We ran HSE06 on r2SCAN+rVV10 geometries on zinc blende Zn0.67Mg0.33O with S on 2.08% of the anion sites (stress-free, one quasi-random Zn32Mg16O47S cell) (remark: not checked against measurements) and found that its valence-band maximum relative to that of the wurtzite phase, aligned at the anions is 0.08 eV and its conduction band minimum relative to that of the wurtzite phase, anion-aligned is -0.12 eV. When NaCl-type AlN with 12.5% Ga and 12.5% La substitution on the cation sublattice (zero pressure, one Al$_{36}$Ga$_{6}$La$_{6}$N$_{48}$ SQS) is calculated with HSE06 on r2SCAN+rVV10 geometries (remark: not checked against measurements), the valence-band maximum relative to that of the wurtzite phase, aligned at the anions is 0.17 eV and the conduction band minimum relative to that of the wurtzite phase, anion-aligned is -0.35 eV. We ran HSE06 on r2SCAN+rVV10 geometries on lithium and aluminum co-doped ZnO, hexagonal BN-like polymorph with planarity enforced, 4.17% and 4.17% of cation sites respectively (zero pressure, one Zn$_{44}$Li$_{2}$Al$_{2}$O$_{48}$ SQS) (remark: not checked against measurements) and found that its valence-band maximum relative to that of the wurtzite phase, aligned at the anions is -0.03 eV and its conduction band minimum relative to that of the wurtzite phase, anion-aligned is 0.05 eV. We ran HSE06 on r2SCAN+rVV10 geometries on NaCl-type GaN with 37.5% Mg and 12.5% W substitution on the cation sublattice (zero pressure, one Ga$_{24}$Mg$_{18}$W$_{6}$N$_{48}$ SQS) (remark: not checked against measurements) and found that its valence-band maximum relative to that of the wurtzite phase, aligned at the anions is -0.63 eV and its conduction band minimum relative to that of the wurtzite phase, anion-aligned is 0.76 eV. We ran HSE06 on r2SCAN+rVV10 geometries on NaCl-type AlN with 4.17% Mg and 4.17% Ge substitution on the cation sublattice (zero pressure, one Al$_{44}$Mg$_{2}$Ge$_{2}$N$_{48}$ SQS) (remark: not checked against measurements) and found that its valence-band maximum relative to that of the wurtzite phase, aligned at the anions is 0.72 eV and its conduction band minimum relative to that of the wurtzite phase, anion-aligned is 0.03 eV. We ran HSE06 on r2SCAN+rVV10 geometries on Mg/Hf co-doped zinc-blende AlN (25% Mg and 25% Hf, as fractions of cation sites) (zero pressure, one Al$_{24}$Mg$_{12}$Hf$_{12}$N$_{48}$ SQS) (remark: not checked against measurements) and found that its valence-band maximum relative to that of the wurtzite phase, aligned at the anions is -0.31 eV and its conduction band minimum relative to that of the wurtzite phase, anion-aligned is -0.88 eV. When NaCl-type AlN with 4.17% Zn and 4.17% Ge substitution on the cation sublattice (zero pressure, one Al$_{44}$Zn$_{2}$Ge$_{2}$N$_{48}$ SQS) is calculated with HSE06 on r2SCAN+rVV10 geometries (remark: not checked against measurements), the valence-band maximum relative to that of the wurtzite phase, aligned at the anions is 0.65 eV and the conduction band minimum relative to that of the wurtzite phase, anion-aligned is -0.01 eV. We ran HSE06 on r2SCAN+rVV10 geometries on NaCl-type ZnO with 8.33% Li and 8.33% Sc substitution on the cation sublattice (zero pressure, one Zn$_{40}$Li$_{4}$Sc$_{4}$O$_{48}$ SQS) (remark: not checked against measurements) and found that its valence-band maximum relative to that of the wurtzite phase, aligned at the anions is -0.09 eV and its conduction band minimum relative to that of the wurtzite phase, anion-aligned is 0.40 eV. We ran HSE06 on r2SCAN+rVV10 geometries on zinc blende ZnO with Li on 8.33% of the cation sites and B on 8.33% of the cation sites (stress-free, one quasi-random Zn40Li4B4O48 cell) (remark: not checked against measurements) and found that its valence-band maximum relative to that of the wurtzite phase, aligned at the anions is -0.21 eV and its conduction band minimum relative to that of the wurtzite phase, anion-aligned is -0.06 eV.